First-principles data

Calculations on Nb2Mn4O9 [Cc, monoclinic] with r2SCAN+U yield an electron density of states mass of 7.4 m_e, an effective density of conduction states at 300 K of 5.1e+20 per cm³, a distance to the next conduction band of its spin of 0.01 eV, a hole mass of 11 m_e, a hole density of states mass of 9.8 m_e and an effective density of valence states at 300 K of 7.8e+20 per cm³.

Calculations on CuCaTeF [P4/nmm, tetragonal] with r2SCAN yield an electron density of states mass of 3.7 m_e, an effective density of conduction states at 300 K of 1.8e+20 per cm³, a distance to the next conduction band of 0.00 eV, a hole mass of 0.72 m_e, a hole density of states mass of 5.0 m_e and an effective density of valence states at 300 K of 2.8e+20 per cm³.

Calculations on CdSrSbH [P3m1, trigonal] with r2SCAN yield an electron density of states mass of 1.1 m_e, an effective density of conduction states at 300 K of 2.9e+19 per cm³, a distance to the next conduction band of 0.72 eV, a hole mass of 0.45 m_e, a hole density of states mass of 0.81 m_e and an effective density of valence states at 300 K of 1.8e+19 per cm³.

With r2SCAN, we obtain for CsCaRhF6 [Imma] an electron density of states mass of 4.4 m_e, an effective density of conduction states at 300 K of 2.3e+20 per cm³, a distance to the next conduction band of 1.05 eV, a hole mass of 4.7 m_e, a hole density of states mass of 7.7 m_e and an effective density of valence states at 300 K of 5.4e+20 per cm³.

With r2SCAN+rVV10, we obtain for MgLiFrPo2 [I-4m2, tetragonal] an electron density of states mass of 0.15 m_e, an effective density of conduction states at 300 K of 1.4e+18 per cm³, a distance to the next conduction band of 1.13 eV, a hole mass of 1.5 m_e, a hole density of states mass of 4.5 m_e and an effective density of valence states at 300 K of 2.4e+20 per cm³.

With r2SCAN+rVV10, we obtain for AgRbSe [P-6m2, hexagonal] an electron density of states mass of 0.13 m_e, an effective density of conduction states at 300 K of 1.1e+18 per cm³, a distance to the next conduction band of 2.79 eV, a hole mass of 0.46 m_e, a hole density of states mass of 1.3 m_e and an effective density of valence states at 300 K of 3.7e+19 per cm³.

Calculations on Fe2ZnCl8 [C2/m, monoclinic] with r2SCAN+U+rVV10 yield an electron density of states mass of 16 m_e, an effective density of conduction states at 300 K of 1.7e+21 per cm³, a distance to the next conduction band of its spin of 0.00 eV, a hole mass of 4.0 m_e, a hole density of states mass of 5.7 m_e and an effective density of valence states at 300 K of 3.5e+20 per cm³.

Calculations on Cu2SrGeS4 [C2, monoclinic] with r2SCAN yield an electron density of states mass of 0.50 m_e, an effective density of conduction states at 300 K of 9e+18 per cm³, a distance to the next conduction band of 1.74 eV, a hole mass of 1.0 m_e, a hole density of states mass of 1.1 m_e and an effective density of valence states at 300 K of 2.8e+19 per cm³.

With r2SCAN, we obtain for Y2W2O9 [P21/c] an electron density of states mass of 7.5 m_e, an effective density of conduction states at 300 K of 5.2e+20 per cm³, a distance to the next conduction band of 0.00 eV, a hole mass of 4.0 m_e, a hole density of states mass of 8.0 m_e and an effective density of valence states at 300 K of 5.7e+20 per cm³.

With r2SCAN, we obtain for Sr2GeF8 [C2/m, monoclinic] an electron density of states mass of 0.69 m_e, an effective density of conduction states at 300 K of 1.4e+19 per cm³, a distance to the next conduction band of 3.23 eV, a hole mass of 3.5 m_e, a hole density of states mass of 12 m_e and an effective density of valence states at 300 K of 1e+21 per cm³.

Calculations on Al2CdTe3Se [P1, triclinic] with r2SCAN+rVV10 yield an electron density of states mass of 0.30 m_e, an effective density of conduction states at 300 K of 4.1e+18 per cm³, a distance to the next conduction band of 0.51 eV, a hole mass of 0.88 m_e, a hole density of states mass of 3.0 m_e and an effective density of valence states at 300 K of 1.3e+20 per cm³.

With r2SCAN+U, we obtain for NaCrVO5 [C2/c] an electron density of states mass of 4.5 m_e, an effective density of conduction states at 300 K of 2.4e+20 per cm³, a distance to the next conduction band of its spin of 0.00 eV, a hole mass of 0.28 m_e, a hole density of states mass of 4.0 m_e and an effective density of valence states at 300 K of 2e+20 per cm³.

With r2SCAN+U, we obtain for NiSn2F6 [C2/c] an electron density of states mass of 1.7 m_e, an effective density of conduction states at 300 K of 5.6e+19 per cm³, a distance to the next conduction band of its spin of 0.21 eV, a hole mass of 4.3 m_e, a hole density of states mass of 8.2 m_e and an effective density of valence states at 300 K of 5.9e+20 per cm³.

Calculations on Rb3PrNd2S6 [C2/m] with r2SCAN+rVV10 yield an electron density of states mass of 1.4 m_e, an effective density of conduction states at 300 K of 4e+19 per cm³, a distance to the next conduction band of 0.45 eV, a hole mass of 1.0 m_e, a hole density of states mass of 1.8 m_e and an effective density of valence states at 300 K of 6.2e+19 per cm³.

With r2SCAN+rVV10, we obtain for ordered NpBr1.5Cl1.5 [P-6, hexagonal] an electron density of states mass of 34 m_e, an effective density of conduction states at 300 K of 4.9e+21 per cm³, a distance to the next conduction band of its spin of 0.00 eV, a hole density of states mass of 32 m_e, an effective density of valence states at 300 K of 4.6e+21 per cm³ and a distance to the next valence band of its spin of 0.00 eV.

With r2SCAN, we obtain for K2PdN4O12 [P2_1/c, monoclinic] an electron density of states mass of 27 m_e, an effective density of conduction states at 300 K of 3.5e+21 per cm³, a distance to the next conduction band of 0.00 eV, a hole density of states mass of 28 m_e, an effective density of valence states at 300 K of 3.7e+21 per cm³ and a distance to the next valence band of 0.00 eV.